Computed values

1. CHOH on Ru(10-15) precovered with C10H14 (p-cymene) at 0.6 per nm², 1.69 nm² cell, cymene: p-cymene: rev-vdW-DF2 (remark: this method missed its lab check on clean surfaces; the search may have missed a lower arrangement of the layer; the clean surface's cell may differ in width) change in adsorption energy from the clean surface (positive if weaker) -0.03 eV
2. Zn(C<sub>2</sub>H<sub>5</sub>)<sub>2</sub> on acac-precovered Mo(110) (2.3 acac/nm²), 1.75 nm² cell, acac: acetylacetonate: r²SCAN+rVV10//rev-vdW-DF2 (remark: the same calculation in rev-vdW-DF2 missed its lab check on clean surfaces; it may split as it lands; an adsorbed state may be short-lived; the layer has a lower arrangement that the search missed; the clean surface's cell may differ in width) change in adsorption energy from the clean surface (positive if weaker) 0.37 eV
3. O<sub>3</sub> adsorbed on Ir(111) precovered with hexafluoroacetylacetonate at 1.9 per nm², 1.61 nm² cell, hfac: hexafluoroacetylacetonate: RPBE//rev-vdW-DF2 (remark: the same calculation in rev-vdW-DF2 missed its lab check on clean surfaces; the layer rearranges into a higher form than its reference, and a lower one may exist; an adsorbed state may be short-lived; it may split as it lands; the clean surface was searched harder than the layer; the clean surface's cell may differ in width) change in adsorption energy from the clean surface (positive if weaker) 0.67 eV
4. Rh(Me-amd)(CO)2 adsorbed on Rh(111) precovered with 10.2 O per nm², 1.57 nm² cell, Me-amd: N,N'-dimethylacetamidinate: optB88-vdW//rev-vdW-DF2 (remark: the same calculation in rev-vdW-DF2 missed its lab check on clean surfaces; a ligand is bound by another atom than usual) change in adsorption energy from the clean surface (positive if weaker) 1.56 eV
5. SiHI<sub>2</sub> on NbSi<sub>2</sub>(10-12) with Si termination and an I precoverage of 5.2 per nm², slab area 1.53 × 10⁻¹⁴ cm² per cell: r²SCAN+rVV10//rev-vdW-DF2 (remark: the same calculation in rev-vdW-DF2 missed its lab check on clean surfaces; the surface itself rearranges; an adsorbed state may be short-lived) change in adsorption energy from the clean surface (positive if weaker) 0.62 eV
6. TaCl<sub>5</sub> on CH<sub>3</sub>-covered, Si-terminated TaSi<sub>2</sub>(10-12) (CH<sub>3</sub> coverage 6.5 nm⁻²), slab area 1.53 × 10⁻¹⁴ cm² per cell: rev-vdW-DF2 (remark: this method missed its lab check on clean surfaces; the surface itself rearranges; the clean surface was searched harder than the layer; it binds differently on the clean surface) change in adsorption energy from the clean surface (positive if weaker) 1.20 eV